First-principles data

Within optB88-vdW//r2SCAN+rVV10, the reaction SiH3Me → SiCH5* + H* (SiH3Me = methylsilane) on dried amorphous SiO2, with strained, exposed Si and 1.4 free OH per nm² (1.45 nm² cell) (remark: r2SCAN+rVV10 missed its lab check on barriers; one patch of a glass that a learned potential made; the slab has a lower form) is found to have an activation barrier (from the adsorbed state) of 0.46 eV and a transition-state energy (relative to the separated reactants) of -0.09 eV.